Calculated properties

Formula, Symmetry, Theory, Volume [Å³ per atom]
tetragonal Co3Ti15N11, "P4/mmm, No. 123", DFT (r2SCAN), 10.6